PBEsol gives Ba2WTiO6 (Fm-3m) an atomic volume of 13 Å3/atom. EAM (force field) gives orthorhombic Pt-Co-Pd-Ni compound PtCo$_2$PdNi$_4$ (#47) (uniaxially strained by +0.5% along [100]) a strain energy per atom of 0.078 meV per atom and a σ (uniaxial, tension positive) of 0.441 GPa. DD-PBE0 predicts that triclinic C$_6$H$_8$B$_2$O$_4$ (#2) has a computed E$_g$ (direct) of 5.982 eV. r2SCAN predicts that monoclinic iridium rhodium silicide IrRhSi$_2$ (#11) (+1% equibiaxial strain in (010), other strain components zero) has a nearest-neighbor distance averaged over all atoms of 2.419 Å, a shortest Ir–neighbor distance in the first coordination shell of 2.426 Å and a longest Ir–neighbour distance in the first coordination sphere of 3.157 Å.